Simulation summary

O vacancy in the vicinity of the a-SiO2/a-La2O3 interface, 0.5 Å into the amorphous La2O3 from interface 1, at a site bonded to 2 La + 1 Si by HSE06 (remark: one site in one model; a nearby site is lower; a lower state of another sort isn't counted; not converged with the cell's size; a lower structure may be missing; this method missed its lab check) => Et − Ev (+2/+1), a-La2O3 1.19 eV, E_CBM(a-La2O3) − ε(+2/+1) 3.53 eV, Et − Ev (+2/+1), a-SiO2 3.25 eV, E_CBM(a-SiO2) − ε(+2/+1) 4.22 eV
an O vacancy near the interface of amorphous La2O3 on amorphous HfO2, 2.3 Å into the amorphous La2O3 from interface 1, at a site bonded to 4 La by r2SCAN (remark: one site in one model; the glass itself may hold the carrier; a lower electronic state wasn't relaxed; includes a wider rearrangement of the stack; a lower structure may be missing; the same calculation in HSE06 missed its lab check) => Et − Ev (+2/0), a-La2O3 3.08 eV